Simulation summary

compound & symmetry & method & magnetization M [Bohr magnetons per atom] \\
\hline
tetragonal ScSr2AsO6 & I4/m & PBEsol & 0.0 \\